DFT results

crystal	system	theory	remark	binding energy to the surface (negative if bound) [eV]
EtSH adsorbed on bare GaN(10-10)	coverage 1.01 per nm², intact	HSE06-D3//r²SCAN+rVV10	not checked against measurements; at best metastable, as a reacted form is lower in r2SCAN+rVV10	-1.37
Mo(NtBu)2(NMe2)2 adsorbed on amorphous SiO2 with 4.1 Si-CH3 per nm²	coverage 0.34 per nm², intact	ωB97M-V//r²SCAN+rVV10	not checked against measurements; one small patch, and a learned potential made the glass	-0.95
Mo(CO)6 on fluorinated monoclinic HfO2(001) with F_br at 7.6 nm⁻²	coverage 0.95 per nm², intact	r²SCAN+rVV10	not checked against measurements; one of several forms of this termination; the surface is metastable, as it has a lower form	-0.99
Ni(MeCp)2 adsorbed on hydroxylated α-Al2O3(0001), with 15.3 bridging OH per nm²	coverage 0.73 per nm², intact	r²SCAN+rVV10	not checked against measurements	-0.80
CF3COOH adsorbed on amorphous Si3N4 with 4.3 NH2 and 4.3 NH per nm²	coverage 0.86 per nm², intact	rev-vdW-DF2//r²SCAN+rVV10	not checked against measurements; one small patch, and a learned potential made the glass; the surface is metastable, as it has a lower form; at best metastable, as a reacted form is lower in r2SCAN+rVV10	-0.96
Si(nPr)Cl3 adsorbed on Mo(110), with half a layer of O in threefold hollows (2×1)	coverage 0.89 per nm², intact	rev-vdW-DF2	not checked against measurements; at best metastable, as a reacted form is lower in r2SCAN+rVV10	-0.70
hexafluoroacetylacetone (enol) adsorbed on bare rutile TiO2(110)	coverage 0.87 per nm², intact	RPBE-D3//r²SCAN+rVV10	not checked against measurements; depends on the slab's thickness; at best metastable, as a reacted form is lower in r2SCAN+rVV10	-0.82
BuNH2 adsorbed on Si(100)-(2×1), with one H on each dimer atom	coverage 0.85 per nm², intact	rev-vdW-DF2//r²SCAN+rVV10	not checked against measurements	-0.37